Computed values

Crystal  Space group  Case  Functional  Result
α-AlH3  -  at 10 GPa  WC  CBM effective mass 0.33 m_e
FeCo2InN  P4/mmm, no. 123  -  PET-OMat-S (machine-learned potential)  E_form -0.07 eV/atom
InAl2As3  Cm, no. 8  Imm2 ordering  HSE06  median ħω of optical transitions 5.017 eV; energy difference ΔE with respect to the Cc ordered configuration 1.298 meV atom⁻¹
MoRu8  I4/mmm  -  PBEsol  E_form 0.09 eV/atom